ordered AlAs0.8Sb0.2 (I-4, tetragonal); MS2 (remark: doubtful); m_e* 0.32 m₀
C7H8S (P21), at 4 GPa; SCC-DFTB+LJ (tight binding) (remark: doubtful); m_e* 4.53 m₀